First-principles data

At the rev-vdW-DF2 level, surface dissociation AlH(N(CH₃)₃)* → AlH* + N(CH₃)₃* on IrAl(110) with Al/Ir termination (remark: the saddle has no imaginary mode on a rigid slab) shows a dTS(Al-N), breaking bond of 3.23 angstrom, a net charge on the adsorbate at the saddle point (Bader partitioning) of 1.16 e and a ZPVE correction to the forward barrier height of -0.03 eV.